Computed values

compound	symmetry	case	functional	formation energy [eV atom⁻¹]
Ca5PbPd2	I4/mcm	treated as non-magnetic	r²SCAN	-0.7
CrMnNaO4	Imma	-	GGA-PBE	-1.8
Ni3S2Th2	P21/m	-	r²SCAN	-1.2
Mg2MnO3	C2/m	-	r²SCAN+U	-2.7